Formula  Space group  Case  Theory  Result
orthorhombic CsSrI3  Cmcm, no. 63  ion: I, by: vacancy, directions: 1  a learned potential (on structures that it relaxed and DFT didn't)  activation energy for iodine migration by the vacancy mechanism along the most favourable path, from a machine-learned interatomic potential 0.43 eV
monoclinic Nb2Mo2O11  Cm, no. 8  -  HSE  calculated electronic band gap 2.9 eV